{"formula": "the gas-phase dissociative ionization e⁻ + W(NtBu)2(NMe2)2 → W(NtBu)2(NMe2) + NMe2⁺ (rearranged) + 2 e⁻", "xc": "r²SCAN-D4//ωB97X-D3(BJ)", "remark": "not checked against measurements", "thermochemical threshold E_th(0 K) [eV]": 9.52}
{"formula": "amorphous InGaZnO_x (In/Ga/Zn molar ratio 10/1/1)", "case": "O atom (bonded to 2 In and 1 Ga; 2.77 Å from the defect) at an O vacancy holding two H (charge +2; as one H on metal and a hydroxyl; the missing O was bonded to 2 In and 1 Ga; nearest metals Ga at 1.8 Å, In at 2.0 Å, In at 2.3 Å, In at 3.2 Å and In at 3.5 Å)", "xc": "HSE06 on r²SCAN geometries", "remark": "such values missed their lab check; a learned potential made the glass", "NQCC C_Q for ¹⁷O [MHz]": 5.17}